crystal	symmetry	case	theory	remark	result
conversion of cyclo[C(CH₃)CH₂CH₂CH₂CH]* to cyclo[C(CH₃)CH₂CH₂CHCH]* plus H* on the (210)-oriented, Si-terminated HfSi slab (axes b < c < a)	-	-	harmonic transition-state theory on RPBE//rev-vdW-DF2	the reactant is unbound in this method, so this means little	log10 of the forward rate constant in s⁻¹ (200 °C) 3.4; log10 of the forward rate constant in s⁻¹ (300 °C) 5.1; log10 of the forward rate constant in s⁻¹ (400 °C) 6.3
clean TiN(100) surface	-	Cl atom (bonded to Ti of the surface) of the adsorbed product of the step ZrCl4 → ZrCl3* + Cl*, adsorbate coverage of 0.86 per nm²	r2SCAN+rVV10	the product may have lower forms	bond length Cl-Ti (to the surface) 2.35 Å; height above the adsorbate-free surface's top heavy atom 2.4 Å
decomposition of Al(CH₃)₂Cl* to Al(CH₃)Cl* + CH₃* on I-covered Al/Sc-terminated Al₃Sc(111) at 5.2 I/nm²	-	1.16 nm² of surface per periodic cell	harmonic transition-state theory on rev-vdW-DF2	this method missed its lab check on clean surfaces' barriers; the layer rearranges into a higher form than its reference, and a lower one may exist; may be too fast, as any rise to the separated fragments isn't counted	log10 of the forward rate constant in s⁻¹ (200 °C) 3.7; log10 of the forward rate constant in s⁻¹ (300 °C) 5.1; log10 of the forward rate constant in s⁻¹ (400 °C) 6.1
β-PbF2(111)	-	reaction PbCl* + F* + HCl(g) → PbCl2* + HF(g) at a top Pb atom (originally bonded to 7 F), 1.35 nm² cell	ωB97M-V//r2SCAN+rVV10	not checked against measurements; may include a rearrangement of the surface	reaction energy of the ligand's uptake -0.31 eV
GaN(0001) at θ(F) = 0.75 ML with respect to top-layer Ga	-	ligand transfer F* + SiHCl(CH3)2 → Cl* + SiHF(CH3)2, which hands Cl to a top Ga atom (originally bonded to 3 N and 3 F), simulation cell with a 1.40 nm² cross-section parallel to the surface	r2SCAN+rVV10	not checked against measurements; other bonds change too; the polar slab has an unscreened field	reaction energy (from the separated reactants to the separated products) -0.64 eV; desorption energy of the gaseous product 1.30 eV
reaction Al(iPr-amd)I2* → AlI2* + iPr-amd* on Al/Cu-terminated η2-CuAl(001) (axes b < c < a)	-	iPr-amd: N,N'-diisopropylacetamidinate	rev-vdW-DF2	this method missed its lab check	activation barrier from the adsorbed reactant 0.42 eV; energy of the transition state relative to the gas-phase reactant -1.57 eV
pristine ZrN(100)	-	ordered monolayer of the thiol C8H18S (R-SH → RS* + ½ H2, R = octyl), packing density 4.77 molecules/nm², 1 per supercell	optB88-vdW on rev-vdW-DF2 geometries	this kind of calculation missed its lab check; such changes were mostly too negative; noisy by about 0.05 eV	change in work function on coating 0.94 eV
pristine (100) facet of Cu	-	ordered monolayer of the alcohol C8H18O (R-OH → RO* + ½ H2, R = octyl), packing density 3.94 molecules/nm², 1 per supercell	optB88-vdW on rev-vdW-DF2 geometries	not checked against measurements	reaction energy per molecule (from the uncoated surface and the gas, negative if favourable) -1.30 eV
diamond(100) slab with Cl surface coverage of 11.9 atoms per square nanometre, built from the bare (2×1) surface with symmetric dimers	-	removal of one surface atom as CCl4(g), simulation cell with a 1.01 nm² cross-section parallel to the surface	r2SCAN+rVV10	not checked against measurements; an upper bound; its electronic state is in doubt; r2SCAN+rVV10's magnetism here may be an artefact	removal energy (at the easiest site found, with any ligands taken from the surface) 2.85 eV
the aqueous cleavage of the Si-O bond of Si(OH)3-OSiH3 (a cluster model of SiO2) by H3PO4	-	no further explicit waters, etchant at 1 mol/L, associative path	ωB97M-V/SMD//B3LYP-D4	this method missed its lab check	electronic energy of the reactant complex relative to the separated reactants -42.7 kJ/mol; electronic energy of the first transition state relative to the separated reactants (Si-O forms and H transfer) 19.0 kJ/mol; electronic energy of the intermediate relative to the separated reactants (adduct) -4.9 kJ/mol; electronic energy of the second transition state relative to the separated reactants (Si-O breaks) -1.4 kJ/mol; electronic energy of the product complex relative to the separated reactants -26.5 kJ/mol
ordered In₀.₂₅Al₀.₇₅P	#215	Cl_P, atomically ordered alloy	DFT-r2SCAN	-	Bader charge of the Cl atom (defect charge +2) -0.88 e; Bader charge of the Cl atom (defect charge 0) -0.94 e
second transition state (TS2) of H₃O⁺-assisted hydrolytic cleavage of the Si–N bond in the Si3N4 cluster model SiF₃–NHSiH₃ in water	-	1 further explicit water, etchant at 1 mol/L, associative path; at this point: H transfer	ωB97M-V/SMD//B3LYP-D4	-	Si-N Wiberg bond order (bond to the leaving group) 0.52; intrinsic atomic orbital charge on the central Si 2.04 e; intrinsic atomic orbital charge on the leaving N -0.95 e
Si-terminated PtSi(011) (axes b < a < c) precovered with 3.8 CH₃ per nm² with adsorbed atomic Cl	-	1.58 nm² of surface per periodic cell	r2SCAN+rVV10//rev-vdW-DF2	the same calculation in rev-vdW-DF2 missed its lab check on clean surfaces	adsorption energy (negative if bound) -4.09 eV; change in adsorption energy from the clean surface (positive if weaker) -0.09 eV
6-cation-layer rutile (P42/mnm) TiO₂(110) slab in vacuum	-	2×1, no adsorbates, 2 Gd_Ti + 1 V_O / 38 Å², dopants mid-film	r2SCAN+rVV10	not checked against measurements	mean change on doping in the bond vectors of cation layer 1 (counted from the surface, mean of both faces) 0.02 Å; mean change on doping in the bond vectors of cation layer 2 (counted from the surface, mean of both faces) 0.10 Å; mean change on doping in the bond vectors of cation layer 3 (counted from the surface, mean of both faces) 0.62 Å
decomposition of chemisorbed or physisorbed SiF₄ to surface-bound SiF₃ and F on Co/Si-terminated CoSi₂(110)	-	-	RPBE//rev-vdW-DF2	not checked against measurements	reaction energy (each species adsorbed separately) -0.12 eV
reaction of Ir(hfac)(CO)₂ with AlCl₃ in the gas phase to give IrCl(CO)₂ and Al(hfac)Cl₂	-	hfac: hexafluoroacetylacetonate	transition-state theory with Eckart tunneling on PW6B95-D3(BJ)//ωB97X-D3(BJ)	not checked against measurements; overstated, as the saddle lies below the reactants	log10 of the rate constant in cm³ molecule⁻¹ s⁻¹ (100 °C, high-pressure limit) -10.0; log10 of the rate constant in cm³ molecule⁻¹ s⁻¹ (200 °C, high-pressure limit) -11.0; log10 of the rate constant in cm³ molecule⁻¹ s⁻¹ (300 °C, high-pressure limit) -11.9; log10 of the rate constant in cm³ molecule⁻¹ s⁻¹ (400 °C, high-pressure limit) -12.5
glassy AlN	-	reaction Al-N + CH3OH → Al-OCH3 + H-N of one molecule with one Al-N bond, at one 1.9 Å bond picked for a low transition state, with the attacked Al bonded to 4 N, and the leaving N to 5 Al at angles of 85°, 96°, 104° and 133° to the bond	r2SCAN+rVV10	a learned potential made the glass; other bonds change too; the attacked bond doesn't fully break	zero-point correction to the reaction energy (from the free gas and the empty glass) 0.13 eV
non-crystalline In–Ga–Zn oxide with [In]:[Ga]:[Zn] = 5:1:6	-	Zn atom (bonded to 4 O; 3.80 Å from the defect) at interstitial H (charge -1; as a hydroxyl; nearest metals Zn at 2.3 Å, Zn at 2.4 Å, Zn at 2.5 Å, In at 2.9 Å and Zn at 2.9 Å)	HSE06 on r2SCAN geometries	such values missed their lab check; a learned potential made the glass; it may ionize in a larger cell; metals trap two of the electrons, and in HSE06 such forms are almost never as stable as charge +1; includes a lasting rearrangement of the glass	quadrupole coupling C_Q of ⁶⁷Zn 15.5 MHz
HfZrO4	Pc	C on O's site next to Sr on Hf's site, an ordered alloy, in its lowest form at each charge	DFT-HSE06	the supercell may bias an open shell's anisotropy; a charge isn't stable at this strain; not checked against measurements	change in formation energy at +2% biaxial strain in the (001) plane (charge -1, Fermi level at the valence band top) -438 meV
diamond-cubic Ge	#227	Pt_Ge, lowest-energy configuration for each charge state	DFT-HSE06	the spin is unsure	lowest principal value of the elastic dipole (positive if it expands the crystal) (charge -1, Fermi level at the valence band top) -6.5 eV; middle principal value of the elastic dipole (positive if it expands the crystal) (charge -1, Fermi level at the valence band top) -1.4 eV; highest principal value of the elastic dipole (positive if it expands the crystal) (charge -1, Fermi level at the valence band top) 7.2 eV
ZrSi₂	#63	V_Si⁰, chemical potentials bounded by the elemental phases or spontaneous vacancy formation, competing compounds not considered	PBEsol on r2SCAN geometries	not checked against measurements	formation energy (Zr-rich) 0.04 eV; formation energy (Si-rich) 1.18 eV
Ru	#194	(Cᵢ–V_Ru) defect complex	PBEsol + defect scattering theory	-	residual resistivity in the dilute limit (averaged over directions) 8.37 μΩ cm per at.%
gaseous SiH3NHN(CH3)2	-	-	ωB97X-D3(BJ)	-	dipole moment 1.85 D
(0001) face of wurtzite-structure ZnO after hydroxylation, carrying 5.6 OH bridges per nm²	-	surface Zn atom (bonded to 3 O, and to N of the adsorbate; 1.1 Å below the adsorbate-free surface's top heavy atom; one of 2 alike) beside intact adsorbed Hf(NMe2)4, adsorbate coverage of 0.92 per nm²	r2SCAN ΔSCF on r2SCAN+rVV10 geometries	its lab check passed, but had no case like this; the slab has an unscreened polarization field; the slab's own field lowers the top's lines by roughly 0.2 eV against the substrate's; a bond of the surface opens	core-level Zn 2p3/2 binding-energy shift (relative to the substrate's own line) 0.08 eV; initial-state part of the Zn 2p3/2 shift (relative to the substrate's own line) 0.11 eV
zincblende InP	#216	(O_P–Si_In) defect complex, defect charge of 0	DFT-r2SCAN	-	Bader charge of In (one atom 2.6 Å from the defect's centre) 1.00 e; Bader charge of In (mean over 2 atoms 2.9 Å from the defect's centre) 0.66 e; Bader charge of P (mean over 3 atoms 3.1 Å from the defect's centre) -1.05 e; Bader charge of P (mean over 4 atoms 4.1 Å from the defect's centre) -0.81 e; Bader charge of In (mean over 2 atoms 4.2 Å from the defect's centre) 0.82 e; Bader charge of In (one atom 4.3 Å from the defect's centre) 0.82 e
(2×1)-reconstructed Si(100) surface with each dimer atom capped by one F	-	Sn atom (bonded to 4 N) of intact adsorbed Sn(NMe2)4, adsorbate coverage of 0.85 per nm²	r2SCAN on r2SCAN+rVV10 geometries	at best metastable, as a reacted form is lower	Bader charge of Sn (ground state) 2.06 e
amorphous InGaZnO₄ generated with a cooling rate of 3 K/ps	-	Ga atom (bonded to 5 O; 3.47 Å from the defect) at an O vacancy holding one H (charge -1; as H on metal; the missing O was bonded to 1 In, 1 Ga and 2 Zn; nearest metals Zn at 1.3 Å, Ga at 1.9 Å, Zn at 1.9 Å, In at 2.6 Å and Ga at 3.2 Å)	DFT-r2SCAN	not checked against measurements; a learned potential made the glass; it may ionize in a larger cell; metals trap two of the electrons, and in HSE06 such forms are almost never as stable as charge +1; without the cell's charged background, about 0.2 eV higher per unit of positive charge; with the core hole its sign may differ	initial-state Ga 1s binding-energy shift (relative to its element's mean in the defect-free film) -0.30 eV; initial-state Ga 1s binding-energy shift (relative to the same atom without the defect) 0.09 eV
polar orthorhombic HfO₂	#29	(La_Hf–Ta_Hf) defect complex, lowest-energy configuration for each charge state	DFT-r2SCAN	not checked against measurements	relaxation volume (charge 0) 11.3 Å³; slope of the formation energy with tensile biaxial strain in the (001) plane (charge 0) -214 meV/%; slope of the formation energy with tensile strain under uniaxial stress along [100] (charge 0) -67 meV/%
3C-SiC	F-43m	P on Si's site next to a vacancy of C, 3C polytype, charge +2, spin 1/2, about C3v symmetry, nucleus: C with 4 Si at 1.88 to 1.89 Å, 4.68 Å from the atom with the most spin, mean of 3 alike	r2SCAN on HSE06 geometries	in a test radical the isotropic part was over 25% off the all-electron value	isotropic ¹³C hyperfine coupling a 6.26 MHz; axial ¹³C hyperfine coupling b (A∥ = a + 2b) 1.51 MHz
Mo(110) covered by half a monolayer of O in 3-fold hollow sites with (2×1) periodicity	-	band of the in-plane vibration of H bonded to three Mo (mixed with the up-and-down vibration of H bonded to three Mo; the higher in wavenumber of 2 such; one mode per cell) at the reacting site after the step H2S → SH* + H* (H2S dissociates at a bond to H), cell covering 1.1 square nanometres	rev-vdW-DF2	not checked against measurements; the product may have lower forms	infrared intensity (per cell, field normal to the surface) 0.6 km/mol
N on O's site with added H near the interface of amorphous Al2O3 on amorphous In3GaZn2O8	-	2.4 Å into the amorphous In3GaZn2O8 from interface 1	DFT-r2SCAN	one site in one model; one charge is only metastable; the glass itself may hold the carrier; the passivant doesn't stay bonded at the defect; the same calculation in HSE06 missed its lab check	transition level above valence band of amorphous In3GaZn2O8 (+1/0) -0.25 eV
the reaction AlH3(N(CH3)3)* → AlH2(N(CH3)3)* + H* on Al/Ni-terminated NiAl(110) precovered with 3.0 Me-amd per nm²	-	1.64 nm² cell, Me-amd: N,N'-dimethylacetamidinate	r2SCAN+rVV10//rev-vdW-DF2	the same calculation in rev-vdW-DF2 missed its lab check on clean surfaces' barriers; getting through the layer probably has a higher barrier; the top lies below the separated reactants or products	activation barrier from the adsorbed reactant -0.44 eV; energy of the transition state relative to the gas-phase reactant -0.87 eV